Task: estimate the r²SCAN result for a Ga atom (neighbours O at 1.80, 1.82, 1.91 and 1.92 Å; nearest metal In at 3.10 Å; 4.67 Å from the defect) at an O vacancy (charge +1; the missing O was bonded to 1 In, 1 Ga and 2 Zn; nearest metals In at 1.9 Å, Zn at 2.3 Å, Zn at 2.4 Å, Ga at 2.7 Å and Zn at 3.6 Å) in InGaZnO4 in a low-density amorphous state at 5.24 g/cm³ (remark: a learned potential made the glass; this form is never the stable one in HSE06).
Answer: net s spin on the atom (in its PAW sphere) 0.005 electrons, net p spin on the atom (in its PAW sphere) 0.003 electrons and net d spin on the atom (in its PAW sphere) 0.001 electrons